monoclinic HfO2 [P21/c], La on Hf's site next to Zr on Hf's site, charge +1, spin 1, about C1 symmetry, nucleus: O with 1 Zr at 2.09 Å, 2 Hf at 2.11 to 2.25 Å and 1 O at 2.29 Å, 2.29 Å from the atom with the most spin
functional: HSE06
isotropic ¹⁷O hyperfine coupling a: -27.0 MHz
axial ¹⁷O hyperfine coupling b (A∥ = a + 2b): -35.0 MHz
quadrupole coupling eQVzz/h of ¹⁷O: -7.21 MHz
field-gradient asymmetry η: 0.22
net spin on the atom (in its Voronoi cell): 0.438 electrons
net s spin on the atom (in its PAW sphere): 0.010 electrons